Calculated properties

| crystal | space group | case | functional | result | experimental value |
|---|---|---|---|---|---|
| rhombohedral AgAl$_4$Ge$_2$Y | R$\bar{3}$m | (11$\bar{2}$0) face, slab thickness = 8.4 Å | hybrid DFT (HSE06) | calculated band gap 0.00 eV | - |
| hexagonal CeInPt | P$\bar{6}$2m | (10$\bar{1}$0) face, slab thickness = 13.0 Å | hybrid DFT (HSE06) | calculated band gap 0.00 eV | bulk CeInPt (P-62m): band gap 0 eV (a metal, no gap) |
| tetragonal Ni$_3$WZn$_2$ | P4/mmm | - | MACE-MPA-0 (machine-learned potential) | shear modulus (Hill average) 70.76 GPa; Young's modulus (Hill average) 186.8 GPa; elastic constant C11 270.4 GPa; elastic constant C12 113.0 GPa; elastic constant C13 147.7 GPa; elastic constant C33 201.6 GPa | - |
| orthorhombic gold monoiodide (AuI) | Cmme | S substituting for I, 1/16 substitution | HSE06+D3(BJ) | net spin moment of the cell 1 μB; largest spin moment on one atom 0.486 μB | - |